Simulation summary

clean Rh(111) surface, N atom (bonded to H, C and N, and to Rh of the surface) of intact adsorbed benzotriazole, coverage 1.01 per nm²
functional: RPBE ΔSCF on r2SCAN+rVV10 geometries
remark: not checked against measurements
core-level N 1s binding-energy shift (relative to N bonded to H, C and N in gaseous benzotriazole, after adding the adsorbate-free surface's work function): -1.56 eV